Computed values

DFT (r2SCAN) run on a (20-21) grain boundary in Ru finished: specific grain-boundary energy = 1.01 J m⁻², excess volume per unit area = 0.103 Å, specific GB resistivity γ = 0.4794 fΩ m²
PET-MAD (a learned potential) run on Rh grain boundary (Σ3, twist, (110) plane) finished: specific grain-boundary energy = 1.15 J m⁻², excess volume per unit area = 0.329 Å
PET-MAD (a learned potential) run on Σ5 (100) twist grain boundary in Mo (structure 2) finished: specific grain-boundary energy = 2.28 J m⁻², excess volume per unit area = 0.263 Å
LDA (Quantum ESPRESSO, on a learned potential's structure) run on Σ19(331) boundary in copper finished: specific grain-boundary energy = 1.02 J m⁻²